* a-InGaZnO4 at a low density of 4.75 g/cm³, Zn atom (bonded to 4 O at 1.92 to 2.10 Å), defect-free, quenched sample 3: HSE06 on r2SCAN geometries (remark: such values missed their lab check; a learned potential made the glass) ⁶⁷Zn C_Q 22.4 MHz
* antiparallel bilayer of Bi2Se3 on InSe in AbbA BaCbA stacking, sites lettered from the bottom, anions in capitals, strained to a common lattice: r2SCAN+rVV10 (remark: not checked against measurements) theoretical E_gap 1.06 eV
* amorphous indium gallium zinc oxide with an atomic ratio of In:Ga:Zn = 2:1:1, Ga atom (neighbours O at 1.86 and 1.88 Å; H at 1.78 Å; nearest metal Zn at 2.97 Å; 1.78 Å from the defect) with the most spin in its sphere at an O vacancy holding one H (charge 0; as H on metal; the missing O was bonded to 1 In, 1 Ga and 1 Zn; nearest metals Zn at 2.0 Å, Ga at 2.2 Å, In at 2.2 Å, Ga at 3.0 Å and Zn at 3.5 Å): r2SCAN (remark: a learned potential made the glass; the structure isn't a minimum in HSE06; it may ionize in a larger cell; this form is never the stable one in HSE06) l = 0 component of the spin population in the atom's PAW augmentation sphere 0.141 electrons, atomic p spin population (PAW sphere) 0.109 electrons, d-orbital spin population in the atom's PAW sphere 0.004 electrons
* amorphous SiO2 film surface with an areal OH density of 4.1/nm², reaction OctPO3H2 → C8H18O3P* + H* (by O-H scission, opening one of the surface's Si-O bonds; OctPO3H2 = octylphosphonic acid), 2.90 nm² cell: optB88-vdW//r2SCAN+rVV10 (remark: not checked against measurements; one patch of a glass that a learned potential made; the slab has a lower form) reaction energy to the adsorbed products, relative to the separated reactants -2.05 eV
* (2×2)-O_hcp/Ru(0001) at θ_O = 0.25, Si atom (in C3H9Si; bonded to 3 C, and to O of the surface) of reacted SiMe3Cl (split into C3H9Si (on O) and Cl (on Ru)), coverage 0.99 per nm²: r2SCAN ΔSCF on r2SCAN+rVV10 geometries (remark: not checked against measurements; other products may be lower) chemical shift of the silicon 2p3/2 binding energy relative to Si with 3 C and one Cl as neighbours in chlorotrimethylsilane vapour, with the surface's pre-adsorption work function added -1.30 eV, initial-state part of the Si 2p3/2 shift (relative to Si bonded to 3 C and Cl in gaseous SiMe3Cl, after adding the adsorbate-free surface's work function) 0.36 eV, final-state (screening) part of the Si 2p3/2 shift (relative to Si bonded to 3 C and Cl in gaseous SiMe3Cl, after adding the adsorbate-free surface's work function) -1.66 eV
* monoclinic HfO2 (P21/c), Si on Hf's site next to interstitial N, charge 0, spin 1/2, about C1 symmetry, nucleus: Hf with 7 O at 2.03 to 2.36 Å and 1 N at 2.77 Å, 2.77 Å from the atom with the most spin: HSE06 (remark: this charge is never the stable one) local spin population from Voronoi analysis 0.013 electrons, local s-channel spin population (PAW-sphere projection) 0.001 electrons, PAW-sphere p spin population of the atom 0.001 electrons, d-orbital spin population in the atom's PAW sphere 0.011 electrons
* dissociative electron attachment to gas-phase GaOBr yielding GaO⁻ + Br: B2GP-PLYP-D3(BJ)//ωB97X-D3(BJ) (remark: not checked against measurements) E_th (thermochemical, 0 K) 0.64 eV
* MoO2Cl2-reacted AlN(0001) (N-H* → N-MoO2Cl*, HCl byproduct) with an initial termination of NH2 on 3/4 and NH3 on 1/4 of the top Al sites, H2 adsorbed, 1.00 nm² cell, gas at 10 Pa: transition-state theory on rev-vdW-DF2//r2SCAN+rVV10 (remark: not checked against measurements; the polar slab has an unscreened field; the precursor's own reaction is doubtful; the reference surface relaxed to a lower form) log10 of the equilibrium fractional coverage by the intact molecule at 250 °C, ignoring reactions -7.4
* CH4 adsorbed on Mo(110) with a precoverage of 5.3 CH3 nm⁻², 1.12 nm² cell: r2SCAN+rVV10//rev-vdW-DF2 (remark: the same calculation in rev-vdW-DF2 missed its lab check on clean surfaces) adsorption energy (negative values indicate binding) -0.15 eV, ΔΔE_ads vs. clean surface (positive = weaker binding) 0.00 eV
* dihafnium sulfide (Hf2S) (P63/mmc), r2SCAN structure: PBEsol + Boltzmann transport with a constant mean free path (remark: the same calculation in r2SCAN missed its lab check) apparent charge-carrier density from the modulus of the mean Hall constant at 295 K 0.658 ×10²² cm⁻³, μ_H/λ at 295 K (mean free path λ in nm) 4.15 cm²/Vs
* Σ3 [1-10] asymmetric tilt grain boundary with (77-5)/(-1 -1 11) boundary planes in fcc Rh: RPBE (remark: the same calculation in r2SCAN missed its lab check) grain boundary energy per unit area 1.112 J/m2
* Si(100)-(2×1), with one H on each dimer atom, reaction Ru(tmm)(CO)3 → Ru(tmm)(CO)2* + CO (Ru(tmm)(CO)3 = tricarbonyl(trimethylenemethane)ruthenium), 1.18 nm² cell, gas at 10 Pa: transition-state theory on r2SCAN+rVV10 (remark: this method missed its lab check on sticking probabilities; with estimated vibrations) Arrhenius activation energy referenced to the adsorbed state at 250 °C 1.72 eV, log10(A / s⁻¹) for the reaction from the adsorbed state at 250 °C 13.8, log k (base 10, k in s⁻¹) for the surface reaction from the adsorbed state at 250 °C -2.8, log10 k_r (reverse reaction, k_r in s⁻¹) at 250 °C 3.2, log10 of the reactive sticking coefficient at 250 °C -17.0
* CH2OH/Co(0001): r2SCAN+rVV10//rev-vdW-DF2 (remark: the same calculation in rev-vdW-DF2 missed its lab check) formation energy (gas-phase references: CH4, H2O, H2) 1.16 eV
* supported Mo_2 cluster on bare TiN(111), Ti-terminated, lowest form found, unreacted with the surface: PBEsol (remark: the same calculation in r2SCAN+rVV10 missed its lab check; includes a change of the slab's own moment; the program warned about an electronic state; the slab's magnetism may be an artefact) island binding energy per atom with respect to well-separated adatoms (> 0 if bound) 0.80 eV, detachment energy of one atom to an isolated adatom 1.59 eV, energy per metal atom referenced to the bulk phase of the metal 1.26 eV, binding energy per atom relative to free atoms (positive = bound) 5.86 eV
* C on O's site in a stack of amorphous Al2O3 between Ru(0001) electrodes, 1.3 Å from the electrode's outer plane at interface 1, at a site bonded to 2 Al + 1 Ru, 10.5×10¹³ per cm²: r2SCAN (remark: one site in one model; the defect moves or rebonds away from this site; only its sign was checked against measurements) shift in electron barrier height (positive if the EWF increases) -0.13 eV
* antipolar orthorhombic (Pbca) ZrO2 co-doped with 6.25 cat.% Lu and 6.25 cat.% Ta, stress-free, one quasi-random Zr28Lu2Ta2O64 cell: PBEsol (remark: not checked against measurements) minimum pseudocubic lattice parameter 5.022 Å, second-longest pseudocubic lattice parameter 5.073 Å, pseudocubic long-axis length 5.246 Å